First-principles data

BaCr2(SeO3)4 (P-1) by HSE06 → calculated bandgap 4.51 eV